First-principles data

Ni$_{2}$AuSn$_{4}$ in R-3m by HSE06 (remark: not checked against measurements) -> ρλ along the a axis at constant λ 10.3 ×10⁻¹⁶ Ω m², ρ₀λ product along c (constant mean free path approximation) 23.3 ×10⁻¹⁶ Ω m², direction-averaged ρ₀λ product (constant mean free path approximation) 12.7 ×10⁻¹⁶ Ω m²